Calculated properties

Crystal; Space group; Method; Remark; Formation energy [eV/atom]
In3GaPAs3; P3m1; DFT-r2SCAN; -; -0.37
Ta3Nb4C2N5; P3m1; r2SCAN+SOC; -; -1.06
SnNi2SeS2; C2/m; rev-vdW-DF2; doubtful: it includes the strain energy of another functional's geometry; -0.43
BaAl2Se4; Cccm; r2SCAN+D3(BJ); -; -1.52
Fe13Si2; C2/m; DFT-r2SCAN; doubtful; -0.13
Ti4C3As; P63/mmc; DFT-r2SCAN; -; -1.05
SrPtAl2Si; I4mm; OFR2; doubtful: it includes the strain energy of another functional's geometry; -0.80
Zn4SiGeSe8; I-4; DFT-PBEsol; -; -0.41